DFT results

DFT-HSE06 run on NaLiZnH4 in Cmcm finished: theoretical band gap = 4.70 eV